Calculated properties

r2SCAN gives MgCuGe (I4/mmm) an imaginary dielectric function ε2 (interband only) at 0.5 eV of 35, an imaginary dielectric function ε2 (interband only) at 0.75 eV of 77, an imaginary dielectric function ε2 (interband only) at 1 eV of 31, an imaginary dielectric function ε2 (interband only) at 1.25 eV of 16, an imaginary dielectric function ε2 (interband only) at 1.5 eV of 12 and an imaginary dielectric function ε2 (interband only) at 2 eV of 12.